crystal & space group & system & method & electron mobility along the field by Monte Carlo at 600 K [cm²/(V s)] \\
\hline
Ga2SbP & I-42d & bands: hse06, direction: fastest, kelvin: 600, field: 100, length: 50 & ensemble Monte Carlo (on r²SCAN's valleys corrected by HSE06) & 280 \\
Bi₂O₅Ti & Cmc2₁, no. 36 & bands: hse06, direction: fastest, kelvin: 600, field: 100, length: 50 & ensemble Monte Carlo (on r²SCAN's valleys corrected by HSE06) & 21 \\